Na₂Mg₄GaAlTe₈ in P1 by HSE06 hybrid DFT => calculated smallest direct band-gap energy E_g,dir 2.53 eV, bandgap calculated with spin–orbit coupling (SOC) 2.30 eV